First-principles data

Cu4Ni [I4/m, tetragonal], +1.2% biaxial strain in the (001) plane; r2SCAN; density of states within about 0.2 eV of the Fermi energy 0.410 states/eV per atom; energy difference ΔE with respect to the unstrained lattice 1.451 meV/atom; mean in-plane normal stress in the tension-positive convention 1.629 GPa
Sc2S [P-3m1, trigonal], +3.6% uniaxial strain along [1-100]; HSE06; density of states within about 0.2 eV of the Fermi energy 0.798 states/eV per atom; mean Fermi speed 2.872 10⁵ m/s; energy difference ΔE with respect to the unstrained lattice 7.391 meV/atom; uniaxial stress (+ tensile, − compressive) 3.877 GPa
Zr2Ta3Sc [P-62m, hexagonal], on the lattice of ScHf3Zr2; r2SCAN; density of states within about 0.2 eV of the Fermi energy 1.208 states/eV per atom; polarization-averaged intraband plasma energy 3.143 eV; intraband plasma energy for polarisation parallel to the basal plane 2.837 eV; intraband plasma frequency ωp (E ∥ c) 3.679 eV; ρ0λ averaged over transport directions 13.72 10⁻¹⁶ Ω m²; ab-plane ρ × λ 18.32 10⁻¹⁶ Ω m²
Ni2IrLa2 [Immm, orthorhombic]; vdW-DF3-opt1; density of states within about 0.2 eV of the Fermi energy 0.885 states/eV per atom
Ga2Lu2La [I4/mmm, tetragonal]; r2SCAN; density of states within about 0.2 eV of the Fermi energy 0.531 states/eV per atom
Lu2Y2O [P4/mmm, tetragonal]; BEEF-vdW; density of states within about 0.2 eV of the Fermi energy 1.166 states/eV per atom
Ga3InBa [I-4m2, tetragonal], +2% biaxial strain in the (001) plane; PBEsol; density of states within about 0.2 eV of the Fermi energy 0.283 states/eV per atom; energy difference ΔE with respect to the unstrained lattice 4.027 meV/atom; mean in-plane normal stress in the tension-positive convention 1.365 GPa
Cu3Ir [Pmmm, orthorhombic]; r2SCAN+SOC; density of states within about 0.2 eV of the Fermi energy 0.723 states/eV per atom; mean Fermi speed 3.839 10⁵ m/s